tetragonal PbO
functional: vdW-DF-cx
electron band mass: 0.33 mₑ